SrLaGe4(100) in I-4m2, tetragonal (slab thickness = 11.2 Å) was studied in PET-OMAD-S (machine-learned potential), where its surface energy equals 0.64 J/m2. Within MACE-MPA-0 (machine-learned potential), LaMn6Sn4Ge2(10-11) in P6/mmm, hexagonal (slab thickness = 4.1 Å) is found to have a surface energy of 1.13 J/m2. The (010) surface of Ca2CoTeO6 in P21/c (11.2 Å film) was studied in rMS-RPBEl (remark: doubtful: it includes the strain energy of another functional's geometry), where its surface energy equals 0.96 J/m2. Sc3Au2Cu(101) in P4/mmm, tetragonal (slab thickness = 12.6 Å) was studied in LDA (remark: doubtful: it includes the strain energy of another functional's geometry), where its surface energy equals 1.70 J/m2.